DFT results

Within r2SCAN on RPBE geometries, interstitial helium at the basal-plane ⟨a⟩-type edge dislocation in Co (P63/mmc) (b = 1/3⟨11-20⟩, line direction ⟨1-100⟩, slip plane (0001), one defect per 8.7 Å of dislocation line) (remark: this method missed its lab check in other metals; this method wrongly puts fcc cobalt below hcp) is found to have a dislocation binding energy E_b (E_b > 0 means attraction) of 0.53 eV.

Within rev-vdW-DF2//r2SCAN+rVV10, the reaction Ge-H* + AlMe3 → Ge-Me* + AlHMe2 (ligand's swap with surface hydrogen) on Ge(100)-(2×1), with one H on each dimer atom (1.28 nm² cell) (remark: not checked against measurements) is found to have an activation barrier relative to the adsorbed state of 0.93 eV, a transition-state energy relative to the separated reactants of 0.41 eV, an energy barrier of the reverse surface reaction, from adsorbed products of 0.80 eV and an overall kinetic barrier for reaction and desorption (largest cumulative climb between any state and a later one) of 0.93 eV.

Within DD-r2SCAN + one-dimensional multiphonon theory with HSE06 coupling, W on Hf's site next to a vacancy of Hf in monoclinic HfO2 (P21/c) (net spin 0 μB at charge -2 and 1 μB at charge -3) (remark: such values missed their lab check badly, and real capture can be far faster) is found to have an electron capture cross section by direct multiphonon emission at 300 K for the defect in charge state -2 of 1.3e-23 cm².

Within rev-vdW-DF2, *CH3CH(CH3)OH → *CH3CH(CH2)OH + *H on PF3*-precovered Ir(111), 2.9 PF3* nm⁻² (lateral cell area: 1.03 nm²) (remark: this method missed its lab check on clean surfaces' barriers) is found to have an activation energy (E_a) relative to the adsorbed reactant state of 0.70 eV and a ΔΔE_TS (covered − clean, each vs. gas phase) of -0.04 eV.

Within ωB97M-V//ωB97X-D3(BJ), the gas-phase ion-pair formation e⁻ + MnCp(CO)(PF3) → MnCp(CO)⁺ + PF3⁻ + e⁻ (remark: not checked against measurements; a ground state's spin is unsure) is found to have a 0 K thermochemical limit for the reaction of 7.32 eV.

Within DFT-r2SCAN, an O atom (bonded to 3 In; 2.86 Å from the defect) at an O vacancy (charge 0; the missing O was bonded to 1 In and 2 Ga; nearest metals In at 1.6 Å, Ga at 1.8 Å, Ga at 2.1 Å, In at 2.9 Å and In at 3.6 Å) in amorphous In-Ga-Zn oxide (In:Ga:Zn = 2:3:1) (remark: not checked against measurements; a learned potential made the glass; with the core hole its sign may differ) is found to have a ΔE_B(O 1s, initial state) with respect to the pristine-film O average of -0.63 eV and an initial-state O 1s core-level binding energy shift relative to the same atom in the defect-free structure of -0.29 eV.

CH3CH2OH* → CH3CH2O* + H* on Ru(0001) already carrying 9.8 × 10¹⁴ O adatoms/cm² (lateral cell area: 1.02 nm²) was studied in harmonic transition-state theory on RPBE//rev-vdW-DF2, where its log10 k_fwd (s⁻¹) at 200 °C equals 2.1, its log10 k_fwd (s⁻¹) at 300 °C equals 4.0, its log10 k_fwd (s⁻¹) at 400 °C equals 5.4 and its log10 of the reverse rate constant in s⁻¹ at 300 °C, per site at unit coverages equals 8.3.

A Ga atom (bonded to 4 O; 3.93 Å from the defect) at an O vacancy with one H 2.7 Å away (charge -1; as H on metal; the missing O was bonded to 2 In and 1 Zn; the metals nearest to the vacant site are Zn at 1.7 Å, In at 1.7 Å, In at 2.3 Å, Zn at 3.2 Å and In at 3.3 Å) in low-density non-crystalline InGaZnO4 (mass density 5.53 g/cm³) was studied in DFT-r2SCAN (remark: such values missed their lab check; a learned potential made the glass; metals trap two of the electrons, and in HSE06 such forms are almost never as stable as charge +1), where its ⁷¹Ga QCC (C_Q) equals 15.2 MHz and its asymmetry η_Q of the quadrupole coupling tensor equals 0.86.

The reaction Si2H6(g) → SiH3* + SiH3* (dissociative adsorption; SiH3 goes to the In atom and SiH3 to the As atom) at a threefold atom at the trench's edge and the dimer atom that it bears (bare In and bare As) on clean (001) surface of InAs in the β2(2×4) structure (lateral cell area of 2.96 nm²) was studied in RPBE//r2SCAN+rVV10 (remark: not checked against measurements; the path's product lies well above the lowest), where its reaction energy ΔE, separated reactants → product equals 0.85 eV.

Within PBE0-D3(BJ) on r2SCAN+rVV10 geometries, the reaction Si-H + HBr → Si-Br + H2 of one molecule with one Si-H bond in H12Si108 model of a-Si:H with 10% H (d(Si–H) = 1.49 Å, site selected for a low-lying TS, Si attacked (Si–H 1.49 Å, Si–Si 2.37, 2.42, 2.48 Å), H leaving (bonded to 1 Si)) (remark: barely checked against measurements; a learned potential made the glass; other bonds change too; some cells of the glass have a lower form; probably about 0.2 eV too low, to judge by coupled cluster on molecules; the highest of 3 saddles; a higher saddle may lie on the way; the gap nearly closes, so one determinant may be unreliable) is found to have a reaction barrier measured from the free molecule and the empty glass of 0.15 eV.

Within DFT-r2SCAN, Ir on Zr's site in monoclinic ZrO2 (P21/c) (net spin 1 μB at charge -2 and 0 μB at charge -3) (remark: one charge is never the lowest (negative U); the host also self-traps holes; such energies were too low in their lab check) is found to have a vertical emission energy for radiative capture of a hole by the defect in charge state -3 of 2.35 eV and a vertical absorption energy for exciting a valence band electron to the defect at charge -2 of 3.87 eV.

Within RPBE//r2SCAN+rVV10, the ligand transfer F* + SiBr4 → Br* + SiFBr3, which hands Br to a top Mg atom (originally bonded to 5 F) on MgF2(110) (1.58 nm² cell) (remark: not checked against measurements; the ligand ends on another atom) is found to have a reaction energy from the most strongly bound state found to the separated products of 0.00 eV.